Task: estimate the r²SCAN result for the point defect Zr_Sc in C-type scandium(III) oxide (-1 charge state, on the scandium site with 6 oxygen neighbors between 2.08 and 2.16 Å) (remark: such values missed their lab check).
Answer: initial-state O 1s binding-energy shift from the perfect crystal (one atom 2.1 Å from the defect's centre, the 3rd highest in value of 3 sorts there) -0.08 eV, initial-state O 1s binding-energy shift from the perfect crystal (one atom 2.1 Å from the defect's centre, the 2nd highest in value of 3 sorts there) 0.00 eV, initial-state O 1s binding-energy shift from the perfect crystal (one atom 2.1 Å from the defect's centre, the highest in value of 3 sorts there) 0.06 eV, initial-state O 1s binding-energy shift from the perfect crystal (one atom 2.2 Å from the defect's centre, the lower in value of 2 sorts there) -0.03 eV, initial-state O 1s binding-energy shift from the perfect crystal (one atom 2.2 Å from the defect's centre, the higher in value of 2 sorts there) 0.07 eV and initial-state O 1s binding-energy shift from the perfect crystal (one atom 2.4 Å from the defect's centre) -0.24 eV

Q: What does r²SCAN give for the Sr_Hf–Ta_Hf complex in monoclinic hafnium dioxide (defect charge of -1) (remark: such values missed their lab check)?
A: The initial-state O 1s binding-energy shift from the perfect crystal (one atom 5.7 Å from the defect's centre) is -0.39 eV.

Task: estimate the r²SCAN result for the Al_Zr–La_Zr complex in m-zirconium oxide (defect charge of -2) (remark: such values missed their lab check).
Answer: initial-state O 1s binding-energy shift from the perfect crystal (one atom 1.0 Å from the defect's centre) -1.08 eV, initial-state O 1s binding-energy shift from the perfect crystal (one atom 2.0 Å from the defect's centre) -0.40 eV, initial-state O 1s binding-energy shift from the perfect crystal (one atom 2.3 Å from the defect's centre) -0.52 eV, initial-state O 1s binding-energy shift from the perfect crystal (one atom 2.6 Å from the defect's centre) -0.44 eV, initial-state O 1s binding-energy shift from the perfect crystal (one atom 3.1 Å from the defect's centre) -0.61 eV and initial-state O 1s binding-energy shift from the perfect crystal (one atom 3.2 Å from the defect's centre) -0.38 eV

Task: estimate the r²SCAN result for the point defect P_Si in zircon (ZrSiO₄) (defect charge of -1) (remark: such values missed their lab check).
Answer: initial-state O 1s binding-energy shift from the perfect crystal (mean over 2 atoms 1.5 Å from the defect's centre, the lower in value of 2 sorts there) 0.23 eV, initial-state O 1s binding-energy shift from the perfect crystal (one atom 1.5 Å from the defect's centre, the higher in value of 2 sorts there) 0.38 eV, initial-state O 1s binding-energy shift from the perfect crystal (one atom 2.3 Å from the defect's centre) -1.76 eV, initial-state O 1s binding-energy shift from the perfect crystal (one atom 3.0 Å from the defect's centre) -0.34 eV, initial-state O 1s binding-energy shift from the perfect crystal (mean over 2 atoms 3.2 Å from the defect's centre) -0.43 eV and initial-state O 1s binding-energy shift from the perfect crystal (one atom 3.4 Å from the defect's centre) -0.17 eV